{"formula": "Si2H6 adsorbed on Si-terminated PtSi(011) (axes b < a < c) precovered with 3.8 CH2CHCH2 per nm²", "case": "lateral cell area: 1.58 nm²", "xc": "rev-vdW-DF2", "maximum Si–H bond distance in the adsorbate [Å]": 1.50, "silicon–silicon bond length in the adsorbate [Å]": 2.35}